crystal	case	theory	remark	adsorption energy, defined as E(adsorbate/surface) − E(surface) − E(free adsorbate) [eV]
Ti(OiPr)4 adsorbed on bare anatase TiO2(101)	molecularly adsorbed at 0.52 per nm²	r2SCAN+rVV10	not checked against measurements; at best metastable, as a reacted form is lower in r2SCAN+rVV10	-2.65
SiMe3(NMe2) adsorbed on fluorinated monoclinic HfO2(-111), with 18.3 F per nm²	molecularly adsorbed at 0.76 per nm²	rev-vdW-DF2//r2SCAN+rVV10	not checked against measurements; the surface is metastable, as it has a lower form; a bond of the surface opens	-1.20